Simulation summary

| crystal | space group | case | method | remark | result |
|---|---|---|---|---|---|
| HfO2 | Pca21 | Si on Hf's site next to Zr on Hf's site, charge +1, spin 1/2, about C1 symmetry, nucleus: O with 1 Zr at 2.00 Å and 2 Hf at 2.13 to 2.22 Å, 2.84 Å from the atom with the most spin | HSE06 | the electron may be partly the host's own | smallest-magnitude principal value of the ¹⁷O hyperfine tensor -0.57 MHz; intermediate-magnitude principal value of the ¹⁷O hyperfine tensor -0.68 MHz; oxygen-17 hyperfine interaction tensor eigenvalue farthest from zero -13.5 MHz; core-polarisation term of the isotropic ¹⁷O HFCC 3.44 MHz |
| Pca2₁ ZrO2 with 6.25% La on cation sites, compensated by vacancies on 1.56% of O sites | - | epitaxial constraint: polar phase (111), biaxial strain +2%, orientation of lowest energy for this phase, 1 SQS, Zr30La2O63 | r2SCAN+rVV10 | - | V per cation 35.32 Å3; mean biaxial stress (tension positive) 5.6 GPa |
| hexagonal Ru | P63/mmc, #194 | (11-20)[0001] shear loading, all other σij = 0 | r2SCAN | past the first instability in r2SCAN | volumetric strain at a shear strain of 14% 1.2 %; volumetric strain at a shear strain of 17.5% 1.8 %; volumetric strain at a shear strain of 19.2% 2.0 %; volumetric strain at a shear strain of 21% 2.3 % |
| amorphous indium zinc oxide with an atomic In:Zn ratio of 2:1 | - | In atom (bonded to 6 O at 2.14 to 2.26 Å), quenched sample no. 6, free of defects | LAK on r2SCAN geometries | such values missed their lab check, which had only other elements; a learned potential made the glass; the sign means little, as η is near 1 | indium-115 quadrupolar coupling C_Q 172 MHz |
| interstitial hydrogen near the interface between Si3N4 and Si(001) | - | distance to interface 1 = 0.4 Å, in a-Si3N4, CN(N) = 1 at q = +1, CN(Si) = 1 at q = -1 | HISS | one site in one model; its rebonding leaves an atom further out short of a bond; its depth differs with its charge; the same calculation in HSE06 missed its lab check | effective U for charge state 0 -1.26 eV |
| NbAl3 | I4/mmm | Ir migration by the vacancy mechanism, on Al's site, paired with a vacancy of Al | optB86b-vdW on r2SCAN geometries | the same calculation in r2SCAN missed its lab check | activation energy of diffusion at a fixed vacancy concentration 1.92 eV |
| polar o-ZrO2 co-doped on the cation sublattice with Sr (3.12%) and Ta (6.25%) | - | zero external stress, single Zr29Ta2SrO64 SQS cell, lowest-lying free (unconstrained) switching path found, 32-f.u. cell | PBEsol | not checked against measurements | switching barrier Eb 32.1 meV per formula unit |
| H in place of one Co atom 3.8 Å below the Co/Si-terminated CoSi2(110) surface | - | H sits at the side of the vacancy, whose formation is included | rev-vdW-DF2 | this method missed its lab check on pure metals | ΔE_sub for H replacing Co, gas-phase ½ H2 and ferromagnetic solid Co references 2.39 eV |
| CH3C(CH)NC(CH2)NC(CH2)CH3* → CH3C(CH)NC(CH2)NC(CH2)CH2* + H*, Al/Cu-terminated η2-CuAl(001), axes b < c < a | - | - | harmonic transition-state theory on rev-vdW-DF2 | this method missed its lab check on barriers | log10 k_fwd (s⁻¹) at 200 °C 3.0; log10 k_fwd (s⁻¹) at 300 °C 4.6; log10 k_fwd (s⁻¹) at 400 °C 5.8; base-10 logarithm of the per-site reverse rate constant in s⁻¹ at 300 °C and unit coverages 8.8 |
| Mg3 cluster on Pt(111) | - | most favorable adsorption geometry found, cluster unreacted with the surface | RPBE | the same calculation in r2SCAN+rVV10 missed its lab check | −E_form per atom of the adsorbed cluster, relative to isolated adatoms (positive = stable) -0.14 eV; dissociation energy for loss of one atom as an isolated adatom -0.18 eV; E/atom above the bulk metal -1.19 eV; binding energy per atom relative to free atoms (positive = bound) 2.52 eV |
| a 4-atom Ir cluster on bare monoclinic ZrO2(-111) | - | lowest form found, unreacted with the surface | r2SCAN+rVV10 | this method missed its lab check | E/atom above the bulk metal 2.65 eV; binding energy per atom relative to free atoms (positive = bound) 4.93 eV |
| diffusion of the pair of substitutional Ag and a vacancy on Si sites along the (112)[1-10] symmetric tilt grain boundary in C11b WSi2 | - | - | RPBE | not checked against measurements | energy of the defect at the boundary minus that of the same defect in bulk WSi2 -2.32 eV |
| amorphous Ga-Zn oxide (Ga:Zn = 1:2) | - | O atom (bonded to 2 Ga and 1 Zn; to 2 Ga and 2 Zn without the defect; 2.67 Å from the defect) at interstitial H (charge +1; as a hydroxyl; nearest metals Zn at 2.3 Å, Zn at 2.4 Å, Ga at 2.5 Å, Zn at 2.5 Å and Zn at 2.5 Å) | LAK on r2SCAN geometries | such values missed their lab check; a learned potential made the glass | electric quadrupole coupling constant C_Q of the O-17 nucleus 4.52 MHz |
| single Cs atom on freestanding monolayer 1H-MoSe2 with a V_Mo defect | - | - | rev-vdW-DF2 on r2SCAN+rVV10 geometries | the same calculation in r2SCAN+rVV10 missed its lab check | E_sheet + E_free atom − E_sheet+atom at the most stable site 2.81 eV; transition-state energy relative to the isolated atom, for passage through the sheet 1.64 eV; energy relative to an adatom on the pristine sheet at its deepest site -1.34 eV; energy at the through-sheet saddle point with respect to an adatom on the defect-free sheet 3.12 eV |
| amorphous InGaZnO4 | - | Ga atom (bonded to 4 O; to 5 O without the defect; 2.36 Å from the defect) at an O vacancy (charge +2; the missing O was bonded to 2 In and 2 Ga; nearest metals In at 2.2 Å, Ga at 2.3 Å, Ga at 2.4 Å, In at 2.7 Å and Ga at 3.3 Å) | HSE06 on r2SCAN geometries | such values missed their lab check; a learned potential made the glass | ⁷¹Ga C_Q 9.9 MHz |
| diamond (C) | - | S–S defect pair (S_C–S_C), charge -1, spin 1/2, about Cs symmetry, nucleus: C with 4 C at 1.54 to 1.56 Å, 3.97 Å from the atom with the most spin | r2SCAN on HSE06 geometries | in a test radical the isotropic part was over 25% off the all-electron value | isotropic ¹³C hyperfine coupling constant 24.5 MHz; axial component b of the carbon-13 hyperfine tensor (A∥ = a + 2b) 1.98 MHz |
| hexagonal Si2Ta | P6222, #180 | Fe-for-Si substitution, Δμi ≤ 0 and vacancy E_f ≥ 0 as the only bounds on the rich limits, no limits from other compounds | r2SCAN | not checked against measurements | dissolution energy of Fe from bulk Fe (Ta-rich) 0.45 eV; dissolution energy of Fe from bulk Fe (Si-rich) 1.14 eV |
| rhombohedral GeTe | R3m, #160 | polar rhombohedral, shear system (10-11)[-12-10], other five stress components relaxed | r2SCAN | - | ε⊥ (normal to the slip plane) at shear strain γ = 1.4% 0.0 %; ε⊥ (normal to the slip plane) at shear strain γ = 2.4% 0.0 %; ε⊥ (normal to the slip plane) at shear strain γ = 3% 0.1 %; ε⊥ (normal to the slip plane) at shear strain γ = 3.5% 0.1 %; ε⊥ (normal to the slip plane) at shear strain γ = 4.4% 0.1 %; ε⊥ (normal to the slip plane) at shear strain γ = 5.2% 0.2 % |
| alpha-Al2O3 | - | F–Y defect pair (F_O–Y_Al), charge state +1 | r2SCAN | - | Bader charge of one O atom 2.1 Å from the defect center -1.60 e; mean QTAIM charge q(O) of 3 atoms 2.2 Å from the centre of the defect -1.61 e; Bader charge of one Al atom 2.3 Å from the defect center 2.51 e; Bader charge of one Al atom 2.4 Å from the defect center 2.51 e; Bader charge of one O atom 2.7 Å from the defect center -1.67 e; Bader charge of one Al atom 2.8 Å from the defect center 2.51 e |
| reaction Ti(CH3)Cl3* → Ti(CH2)Cl3* + H* on Al-terminated γ-TiAl(110) precovered with 8.8 CH3 per nm² | - | supercell area of 1.37 nm² | harmonic transition-state theory on rev-vdW-DF2 | this method missed its lab check on clean surfaces' barriers; the layer has a lower arrangement that the search missed; the surface itself rearranges; the search may have missed a lower arrangement of the layer; may include a further rebuilding of the surface; the layer is metastable; any barrier to entering the layer is left out; only an estimate, as no saddle converged; may be too fast, as any rise to the separated fragments isn't counted | log10 γ (reaction probability per gas-phase collision with the surface, no blocking by the layer, 300 °C) -7.2 |
| O-site N near the a-Al2O3/a-InGaZn4O7 interface | - | 4-coordinated site (all Zn) in amorphous InGaZn4O7, 2.2 Å away from interface 1 | HSE06 | one site in one model; a metastable level; the glass itself may hold the carrier; includes a wider rearrangement of the stack; not converged with the cell's size; this method missed its lab check; includes rebonding | energy of the vertical +3 → +4 charge transition level measured from the valence band edge of amorphous InGaZn4O7 -0.31 eV; Franck-Condon shift in the final state of the +3 → +4 charge transition 2.09 eV; total mass-weighted displacement, +4/+3 21.1 amu^½ Å |
| InAl3P4 | P-43m | Ge on Al's site, an ordered alloy | DD-RSH-CAM | a lower state may be missing; this method missed its lab check on levels | emission linewidth at 300 K for hole capture by the 0 charge state 0.27 eV |
| CO adsorbed on Al/Co-terminated CoAl(110) precovered with 6.6 O per nm² | - | 0.91 nm² cell | rev-vdW-DF2 | the program warned about an electronic state | net Bader charge of the adsorbate -0.32 e; adsorption-induced work function shift Δφ 0.20 eV; wavenumber of the stiffest harmonic adsorbate mode 1967 cm⁻¹ |
| aqueous-phase silicon–nitrogen bond hydrolysis assisted by NH3 in silicon nitride modeled as the Si(NH2)(OH)2-NH2 cluster | - | microsolvated by 3 extra waters, 1 mol/L etchant, associative route | DLPNO-CCSD(T)/CBS//B3LYP-D4 plus ωB97M-V/SMD solvation | this method missed its lab check; ωB97M-V's Si-N barriers are far below those from measured etch rates | ΔG‡ at 25 °C (maximum rise in G from the reactants or any prior minimum) 58.3 kJ/mol; log10 of the Eyring rate constant per bond (s⁻¹) at 25 °C and 1 M etchant 2.6 |